{"formula": "PdCd", "sg": "P4/mmm", "xc": "SevenNet-0 (machine-learned potential)", "elastic constant C44 [GPa]": 42.45, "Voigt-Reuss-Hill Poisson ratio ν_VRH": 0.419, "speed of sound (longitudinal, polycrystalline) [km s⁻¹]": 3.675, "isotropic aggregate V_S [km s⁻¹]": 1.371, "elastic Debye temperature θ_D [K]": 178.0}
{"formula": "ε-TiH₂", "xc": "PET-OMAD-S (machine-learned potential)", "elastic constant C44 [GPa]": 25.20, "Voigt-Reuss-Hill Poisson ratio ν_VRH": 0.438, "speed of sound (longitudinal, polycrystalline) [km s⁻¹]": 6.404, "isotropic aggregate V_S [km s⁻¹]": 2.130, "elastic Debye temperature θ_D [K]": 378.0}
{"formula": "CsCl-type PdCu", "xc": "r2SCAN meta-GGA", "elastic constant C44 [GPa]": 96.29, "ħω_p (directional average) [eV]": 5.981, "⟨ρλ⟩ (orientational average) [10⁻¹⁶ Ω m²]": 9.780, "Voigt-Reuss-Hill Poisson ratio ν_VRH": 0.367}
{"formula": "TaAlRu2", "sg": "P4/mmm", "xc": "MACE-MPA-0 (machine-learned potential)", "elastic constant C44 [GPa]": 120.8, "Voigt-Reuss-Hill Poisson ratio ν_VRH": 0.289, "speed of sound (longitudinal, polycrystalline) [km s⁻¹]": 6.223, "isotropic aggregate V_S [km s⁻¹]": 3.393, "elastic Debye temperature θ_D [K]": 458.4}